First-principles data

Within LDA (VWN), AlB2-type TaB2 is found to have a DOS within ~0.4 eV of E_F of 0.325 states/eV per atom.
intermetallic Fe3Ru5Co2Ni4 (Amm2) was studied in r2SCAN meta-GGA, where its atomic volume equals 12.1 Å^3/atom.